DFT results

Task: estimate the HSE result for tetragonal Fe1 La3 Sb1 [P4mm, tetragonal].
Answer: volume per atom 28.9 Å³/atom

Task: estimate the HSE result for α-TiPd ((100) biaxial strain, ε = +1.2%) (remark: without LO-TO splitting).
Answer: top zone-centre optical mode 235 cm^-1